## (H3O)2TeCl6 in R-3, #148
HSE06 results
hole Fermi surface complexity factor (HSE06): 1.3
mh* in the lightest direction (HSE06): 1.77 m_0
maximum effective mass of holes over all directions with the HSE06 hybrid functional: 7.48 m_0
min[E_VB1(k) − E_VB2(k)] for the top two valence bands near the VBM (HSE06): 1.33 eV
assured valence-band Fermi surface complexity factor Nv*K* from HSE06: 1.3
assured valence-band density of states effective mass at the HSE06 level: 3.57 m_0

## MgGa2N2 (magnesium gallium nitride) in R-3m, #166
HSE06 results
hole Fermi surface complexity factor (HSE06): 10.5
mh* in the lightest direction (HSE06): 0.18 m_0
maximum effective mass of holes over all directions with the HSE06 hybrid functional: 6.60 m_0
min[E_VB1(k) − E_VB2(k)] for the top two valence bands near the VBM (HSE06): 0.79 eV
assured valence-band Fermi surface complexity factor Nv*K* from HSE06: 9.4
assured valence-band density of states effective mass at the HSE06 level: 2.09 m_0